1. a-InGaZnO4 (cooling rate 270 K/ps), In atom (neighbours O at 2.02, 2.09, 2.11, 2.17 and 2.22 Å; nearest metal Zn at 3.04 Å; 4.54 Å from the defect) at interstitial H (charge 0; as H on metal; nearest metals Zn at 1.7 Å, Zn at 1.9 Å, In at 2.7 Å, Ga at 2.9 Å and Ga at 3.1 Å): DFT (r2SCAN) (remark: a learned potential made the glass; the structure isn't a minimum in HSE06; this form is never the stable one in HSE06) net s spin on the atom (in its PAW sphere) -0.001 electrons, net p spin on the atom (in its PAW sphere) 0.000 electrons, net d spin on the atom (in its PAW sphere) 0.001 electrons